{"formula": "RuCoNi2Al4", "sg": "R-3m, No. 166", "xc": "DFT-r2SCAN", "net magnetization [μ_B/atom]": 0.20}
{"formula": "ordered In0.5Al0.5P0.5Sb0.5", "sg": "R3m, No. 160", "case": "uniaxial strain ε = -1% along [11-20]", "xc": "PBE0", "computed energy band gap [eV]": 1.21}